According to rev-vdW-DF2, intermetallic MoRu (space group P-6m2) has a calculated band gap of 0.0 eV. As measured, Mo0.5Ru0.5 (alloy) has a band gap of 0 eV (a metal, no gap).